Calculated properties

adsorbate-free α-Al₂O₃(0001), ordered monolayer of the phosphonic acid C12H24F3O3P (R-PO(OH)2 → RPO3H* + H*, R = 12,12,12-trifluorododecyl, H* on a surface anion), molecular coverage 3.41 nm⁻², 2 per periodic cell by rev-vdW-DF2 (remark: not checked against measurements; protons moved, so the layer isn't quite the equation's product; includes a rearrangement of the surface) -> ΔE_rxn per molecule (vs uncoated surface + gas, negative if favourable) -4.58 eV, monolayer formation energy per unit area from the uncoated surface and the gas (negative if favourable) -15.6 eV/nm²